First-principles data

Q: What does harmonic transition-state theory on r2SCAN+rVV10//rev-vdW-DF2 give for H loss from cyclo[CCHCHCHCHCH]* to the surface, giving cyclo[CCCHCHCHCH]* + H*, on Ru(10-11) (remark: the same calculation in rev-vdW-DF2 missed its lab check on barriers)?
A: The log₁₀ of the forward rate constant kf (s⁻¹) at 200 °C is 9.0, the log₁₀ of the forward rate constant kf (s⁻¹) at 300 °C is 9.8, the log₁₀ of the forward rate constant kf (s⁻¹) at 400 °C is 10.3 and the 300 °C reverse rate constant per site at unit coverages, log10(k/s⁻¹) is 6.5.

Q: What does harmonic transition-state theory on r2SCAN+rVV10//rev-vdW-DF2 give for the reaction CH3OH* → CH3* + OH* on Mo(110) precovered with 10.7 F per nm² (1.12 nm² cell) (remark: the same calculation in rev-vdW-DF2 missed its lab check on clean surfaces' barriers; the layer rearranges into a lower form than its reference; the layer has a lower arrangement that the search missed; counts from the reactant's rearranged layer; the top may be too high, as its layer is in a higher form than the reactant's)?
A: The log₁₀ of the forward rate constant kf (s⁻¹) at 200 °C is 4.3, the log₁₀ of the forward rate constant kf (s⁻¹) at 300 °C is 6.1 and the log₁₀ of the forward rate constant kf (s⁻¹) at 400 °C is 7.4.